DFT results

Compound; Space group; System; Method; Result
SnTiSe4; Pmn2_1, no. 31; two-dimensional structure, 4 ML; rev-vdW-DF2; WF 5.9 eV
InScN2; -; (11-20)-oriented slab, approximately 7 Å thick, with Y on the outermost Sc sites; r2SCAN meta-GGA; E_vac − E_CBM 2.8 eV